First-principles data

Crystal; Symmetry; Case; Functional; Remark; me* [mₑ]; observed
BaAlBO3F2; P-62c, No. 190; +1.5% strain applied along the [0001] axis; GGA-PBEsol; -; 0.45; -
α-quartz SiO2; -; P = 1.5 GPa; GGA-PBEsol; -; 0.49; SiO2 (amorphous): electron mass 0.5 m_e (film, tunnelling effective mass, thermally grown thin oxide, Fowler-Nordheim tunnelling)
strontium zirconium hafnium oxide Sr2ZrHfO6; Amm2, No. 38; P = 2 GPa; GGA-PBEsol; -; 0.56; -
MgSnV2O8; Amm2; -; GGA-PBE; doubtful; 1.36; -